Crystal  Space group  System  Method  Closest separation of the Pb atom pair [angstrom]
V₇PbAl₄C₄  P6̄m2, #187  intermediate defect pair  PBEsol  3.737